Computed values

Compound, System, Functional, Remark, Result
the gas-phase abstraction Ru(PhEt)(chd) + CH3 → Ru(cyclo[CH2CHCHCHCHCH])(PhEt) + CH4, "PhEt: ethylbenzene, chd: 1,3-cyclohexadiene", transition-state theory with Eckart tunneling on r2SCAN-D4//ωB97X-D3(BJ), not checked against measurements, "log10 of the rate constant in cm³ molecule⁻¹ s⁻¹ (100 °C, high-pressure limit) -16.2; log10 of the rate constant in cm³ molecule⁻¹ s⁻¹ (200 °C, high-pressure limit) -15.7; log10 of the rate constant in cm³ molecule⁻¹ s⁻¹ (300 °C, high-pressure limit) -15.3; log10 of the rate constant in cm³ molecule⁻¹ s⁻¹ (400 °C, high-pressure limit) -15.0"
"slab model of the antipolar orthorhombic Pbca Hf₀.₅Zr₀.₅O₂ (100) surface (free-standing, 6 cation layers)", "indexed on a 10.0 × 5.2 × 5.1 Å cell, Hf and Zr in alternate planes, with 4 H2O taken up on each face per 27 Å² cell", one-shot HSE06 on r2SCAN+rVV10 orbitals and geometries, not checked against measurements, energy relative to the bulk monoclinic (P21/c) phase and free H2O at 0 K -119.6 meV per cation; energy of the crystal that it was cut from relative to the bulk monoclinic (P21/c) phase 54.8 meV per cation